First-principles data

Calculations on the rupture of the Si–N linkage upon OH⁻ attack on SiF₃–N(SiH₃)₂ (a molecular model of silicon nitride) in aqueous media (no further explicit waters, etchant at 1 mol/L, associative path) with ωB97M-V/SMD//B3LYP-D4 (remark: this method missed its lab check; no saddle was found, so a constrained structure stands in for it; with so few waters the separated reactants lie too high, so the etchant seems too reactive) yield an electronic energy of transition state 1 (silicon–oxygen bond formation) referenced to the infinitely separated reactants of -9.1 kJ mol⁻¹.
Calculations on HF attack on a GeF₃-OSiH₃ cluster representing oxidized SiGe with Ge–O bond rupture in aqueous medium (3 further explicit waters, etchant at 1 mol/L, associative path) with ωB97M-V/SMD//B3LYP-D4 (remark: this method missed its lab check; no saddle was found, so a constrained structure stands in for it) yield an electronic energy of TS1 (Ge–F bond formation and 2 H transfers) relative to the separated reactants of -23.1 kJ mol⁻¹.
Calculations on the aqueous cleavage of the Sn-O bond of Sn(CH3)(OH)2-OSn(OH)2CH3 (a cluster model of a tin-oxo resist) by two HF (3 further explicit waters, etchant at 1 mol/L, its parts already together, a path on which the metal first binds the new group) with ωB97M-V/SMD//B3LYP-D4 (remark: this method missed its lab check; includes the metal's uptake of water; the metal may hold too few waters; forms with a further bridge, which can be much lower, were left out) yield a relative electronic energy of TS1 (Sn–F formation and H transfer, separated reactants set to zero) of -92.6 kJ mol⁻¹, an electronic energy ΔE of intermediate 1 (bond unbroken, new ligand other than H₂O on the metal centre) with respect to the free reactants of -133.7 kJ mol⁻¹, an Eel(TS2) − Eel(separated reactants) for Sn-F bond formation and H transfer of -122.5 kJ mol⁻¹, a relative electronic energy of intermediate 2 with the bond uncleaved and a new ligand other than water at the metal center (separated reactants = 0) of -164.1 kJ mol⁻¹ and an electronic energy of the tin–oxygen bond cleavage transition state (TS3) referenced to the infinitely separated reactants of -134.0 kJ mol⁻¹.
With ωB97M-V/SMD//B3LYP-D4, we obtain for the aqueous cleavage of the Si-H bond of Si(SiH3)3-H (a cluster model of silicon) by F⁻ (no further explicit waters, etchant at 1 mol/L, associative path) (remark: this method missed its lab check; the vibrations don't confirm a saddle; with so few waters the separated reactants lie too high, so the etchant seems too reactive) an electronic energy of transition state 1 (silicon–fluorine bond formation) referenced to the infinitely separated reactants of -22.6 kJ mol⁻¹.